At the r2SCAN level, SmNiSi3 [Cmmm] shows a calculated density of 5.82 g cm⁻³, an energy relative to competing phases of -2 meV/atom and a DOS at the Fermi level of 0.24 per eV per atom.
At the r²SCANh level, Lu₈Bi₇O₂₈(AsO₄) [C2] shows a net magnetic moment μ of 0.00 μB/atom.
According to HSE06, Cs₂CdS₂ [Ibam] has a computed band gap of 3.40 eV.
According to r2SCAN, LiMg₃Rh₂ [Fd3̄m] has an incompressibility of 78 GPa.
At the r²SCAN+rVV10 level, CaPb₂ [I4₁/amd] shows a calculated density of 8.63 g cm⁻³, an energy relative to competing phases of 32 meV/atom, an E_coh of 3.27 eV atom⁻¹ and a DOS at the Fermi level of 0.41 per eV per atom.
According to r2SCAN, Sr₃Rh₂O₇ [Pbcn] (remark: the magnetic order is undecided) has a maximum on-site magnetic moment of 0.52 μ_B, a magnetization of 0.15 T and an abs((N_↑ − N_↓)/(N_↑ + N_↓)) at EF of 100 %.
According to r2SCAN, CuMg2InS4 [I-42m] has a formation energy of -1.13 eV atom⁻¹.
According to r2SCAN, TaWB [Fmmm] has a calculated density of 16.17 g cm⁻³, an energy relative to competing phases of 157 meV/atom, an E_coh of 7.82 eV atom⁻¹ and a DOS at the Fermi level of 0.24 per eV per atom.
At the r2SCAN level, Sc₃AuN [Imma] shows an average volume per atom of 16.8 Å³/atom.
At the r2SCAN level, TaW₇ [P4/mmm] shows an average volume per atom of 16.1 Å³/atom.
At the the study of doping limits (r²SCAN, against HSE06's band edges) level, orthorhombic CaHfO3 [Pnma] shows an n-type pinning energy below the CBM of 0.51 eV and a VBM-referenced Fermi energy at the hole-doping limit of 1.47 eV.
According to HSE06, Tm3Cu3Bi4 [I-43d] (remark: 4f levels left out) has a computed smallest direct gap of 0.80 eV.
According to HSE06, InAlO₃ [R3̄] has a computed smallest direct gap of 4.54 eV and a computed energy gap including spin-orbit interaction of 4.33 eV.
At the r2SCAN level, interstitial Ni in ZnZr₆N₄ [Cmcm] shows a Ni–host binding energy for a single guest atom of -2.81 eV, a relaxation volume of one Ni interstitial of 13.2 Å^3 and a ΔM_tot of the cell on adding one Ni atom of 0.00 μ_B.
At the r2SCAN level, KVMoO6 [Pnma] shows a formation energy of -2.33 eV atom⁻¹.
According to the study of a defect (r²SCAN, against HSE06's band edges), C on S's site in Ge4Se3S [Pmn21] has a ΔHf of the defect at EF = E_VBM + Eg/2 in its most favorable growth limit of 2.46 eV.
According to r²SCAN+rVV10, without spin-orbit coupling, averaged at 300 K, over all directions, bismuth tungsten oxide [C2/m] has a direction-averaged hole mass of 2.84 m_0.
According to r2SCAN, ordered Hg₀.₂Zn₀.₈Te₀.₂Se₀.₈ [Imm2] has an average volume per atom of 25.0 Å³/atom.
At the HSE06 level, AcH₂I [P3̄m1] shows a computed band gap of 3.51 eV.
At the r2SCAN level, the (101̄1) Sm₂RhGe₃ surface [P6₃/mmc] shows a specific surface energy of 1.06 J m-2.
At the r2SCAN level, NdIr₂Ge₂ [P4/nmm] shows a calculated density of 12.25 g cm⁻³, an energy relative to competing phases of -62 meV/atom and a DOS at the Fermi level of 0.49 per eV per atom.
At the r²SCAN+U level, strontium chromate(VI) [I4₁/a] shows a calculated density of 4.08 g cm⁻³ and an energy relative to competing phases of 13 meV/atom. When SrCrO4 (monoclinic, P21/c) is measured, the density is 3.84 g/cm³.
At the RPBE level, the (150) surface of Hf2ZnN [Cmcm] shows a H adsorption energy (RPBE) of -0.58 eV, a S adsorption energy (RPBE) of -3.21 eV and a ΔE_H* − ΔE_S* (RPBE) of 2.63 eV.
According to learned potential, on a structure that it relaxed and DFT didn't, the (11-20) surface of Nb2Ru3Sn2 [R3m] has a MLIP adsorption energy of CO at the MLIP-relaxed geometry, without DFT relaxation of -2.26 eV.
According to r2SCAN, Ta₃SiN [Cmcm] has an elongation of the Wulff shape of 1.48, a particle flatness (Wulff model) of 1.03, a surface area fraction of the dominant form on the equilibrium crystal shape of 66 %, a Wulff-averaged surface energy of 1.888 J m-2, an E_f of a 5 nm nanoparticle of -0.613 eV atom⁻¹ and a Wulff shape sphericity Ψ of 0.86.
At the r2SCAN level, RbNbO3 [C2/m] shows a computed band gap of 3.44 eV.
According to r²SCAN+rVV10, Cu8Mg16PtIn7Se32 [P1] has an incompressibility of 55 GPa.
According to HSE06, DyCrSe₃ [Pnma] (remark: 4f levels left out) has a computed band gap of 0.61 eV.
At the r2SCAN level, CaYO(BO3) [Pnma] shows a calculated density of 3.77 g cm⁻³, an energy relative to competing phases of -8 meV/atom and an E_coh of 6.76 eV atom⁻¹.
At the r2SCAN level, a neutral N monovacancy in Zr₈CN₂ [C2/m] (μ_N at the N-rich limit) shows a formation energy of 4.25 eV.
According to r2SCAN, the (100) surface of LiSr3Pd [P-1] has an electron work function of 2.50 eV.
According to r²SCAN+U, NaMgFe(SO4)3 [R3c] has an incompressibility of 84 GPa.